Calculated properties

Formula, Symmetry, System, Method, Remark, Result
Co2FeSi, Fm-3m, "Sn substituting for Si, 1 in 8", DFT (r2SCAN), -, ΔE_sub 1.9 eV
Mg₄AgGa₅, "P4/mmm, No. 123", -, DFT-LDA, doubtful: it includes the strain energy of another functional's geometry, formation energy -0.1 eV/atom
Ta₂PtGe₂, "C2/m, No. 12", -, r2SCAN+SOC, -, DOS near EF (about ±0.4 eV) 0.294 states/eV per atom
cryolite-type Na₃FeF₆, -, "neutral vacant Fe site (Va(Fe)), supercell size: 40 atoms", hybrid DFT (HSE06), -, calculated energy gap between occupied and unoccupied states 1.333 eV; net μ_spin per cell 12 μB; maximum local spin moment 3.418 μB
NaAcPo2, R-3m, -, DFT (PBEsol), -, C13 16.38 GPa; C33 29.20 GPa; C44 13.84 GPa; Hill-averaged Poisson ratio 0.267; longitudinal acoustic velocity (polycrystalline average) 2.402 km/s; vt (polycrystal) 1.354 km/s
Hf4TiSSe9, Cm, "sheet, 2 layers", vdW-DF3-opt1, -, ionization energy 5.6 eV
Cr₃Pd₇, "C2/m, No. 12", "(0 1 0)-oriented surface, film 7.7 angstroms in thickness", r2SCAN+rVV10, not the ground state, DOS near EF (about ±0.2 eV) 0.952 states/eV per atom; DOS spin polarization near EF 69.07 %; maximum local spin moment 3.841 μB
La₃Mn₄Sn₄, "Immm, No. 71", -, DFT (r2SCAN), not the ground state, cell length a 4.704 Å; length of lattice vector b 7.563 Å; c 15.52 Å; ρ 6.685 g/cm3; mean NN distance 2.942 Å; mean interatomic distance between lanthanum and its 6 nearest neighbouring atoms 3.370 Å
CrRh, "P4/mmm, No. 123", -, r2SCAN+rVV10, -, DOS near EF (about ±0.2 eV) 0.786 states/eV per atom; Fermi velocity averaged over the Fermi surface 4.623 10⁵ m/s
Hf₃Zr₃CN₃, "P1, No. 1", "Ta at the Zr position (Ta(Zr)) (next to 2 C and 4 N), sublattice concentration 1/9", DFT (r2SCAN), "doubtful: the cells may differ in a second way, such as a distortion that only some of them made, so their differences needn't come from the stated change", DOS near EF (about ±0.4 eV) 0.576 states/eV per atom
TaRu₃, -, "(0001) thin film, t ≈ 9 Å, outermost Ru atoms replaced with Co", DFT (PBEsol), -, mean NN distance 2.511 Å; thickness d from the bottommost to the topmost atom 6.244 Å; distance from a substituted site to the nearest host atom in the film 2.507 Å
Zr₃Rh₂NiGa₃, "P6̄2m, No. 189", -, PET-OMat-S (machine-learned potential), -, mean atomic volume 17 Å^3/atom